O vacancy near the amorphous HfO2/amorphous InGa3Zn2O8 interface, 1.7 Å into the amorphous InGa3Zn2O8 from interface 2, at a site bonded to 2 Ga + 1 In + 1 Zn
functional: r2SCAN
remark: one site in one model; shallow levels aren't counted; a nearby site is lower; a lower state of another sort isn't counted; a lower structure may be missing
stable charge across the gap of amorphous InGa3Zn2O8: 2 e